First-principles data

With r2SCAN+rVV10, we obtain for TlFeTe2 (space group C2/m) a cell volume per atom of 30.7 Å³/atom. With HSE, we obtain for tetragonal CsFeF4 (space group I4_1/a) an Eg^HSE06 of 5.89 eV. With r2SCAN+D4, we obtain for 2H-MoSe2 (space group P6_3/mmc) a calculated electronic band gap of 1.00 eV. In the lab, it shows a band gap of 1.09 eV (indirect). Calculations on RbNbS2 (space group P63/mmc) with GGA-PBE yield a formation energy from the elements of -1.14 eV atom⁻¹. Calculations on CaNi3P6 (space group P2/m) with r²SCAN yield a crystal density of 4.27 g/cm^3, a cohesive energy Ec of 4.15 eV atom⁻¹ and a DOS at the Fermi level of 0.349 per eV per atom. Calculations on triclinic KFe2O4 (space group P-1) with r2SCAN+U+rVV10 yield a largest atomic magnetic moment of 3.94 Bohr magnetons, a spontaneous magnetization of 0.00 T and an energy gain of the FM state over the most stable alternative spin configuration of -63 meV per magnetic atom. Calculations on monoclinic LiAuI4 (space group P2_1/c) with HSE yield a calculated electronic band gap of 1.12 eV. With DD-r2SCANH with spin-orbit coupling, we obtain for rhombohedral RbF (space group R3m) a calculated electronic band gap of 11.13 eV. As measured, RbF (Fm-3m) has a band gap of 10.0 eV (approximate value). Calculations on rhombohedral Bi2TeI (space group R-3m) with r2SCAN+rVV10 yield a cell volume per atom of 38.2 Å³/atom. Calculations on monoclinic PtBr2 (space group C2/m) with HSE06+D3 yield a calculated direct band gap of 2.61 eV, a crystal density of 7.40 g/cm^3 and an energy relative to competing phases of 27 meV atom⁻¹. In experiments on PtBr2 (phase not stated), the density is 6.65 g/cm³ (298 K). Calculations on orthorhombic Mn3C (space group Pnma) with r²SCAN (remark: the magnetic order is undecided) yield a net spin moment of 0.67 μ_B/atom. With GGA-PBE, we obtain for monoclinic Be2MnF6 (space group C2) a largest atomic magnetic moment of 3.99 Bohr magnetons, a spontaneous magnetization of 0.00 T and an energy gain of the FM state over the most stable alternative spin configuration of -22 meV per magnetic atom.